Q: What does r2SCAN give for LaCoHf2N4 (P2/c, #13) (no spin)?
A: The ΔEf is -1.2 eV atom⁻¹.

Q: What does r2SCAN give for La3Th3PaO13 (R-3, #148)?
A: The ΔEf is -4.0 eV atom⁻¹.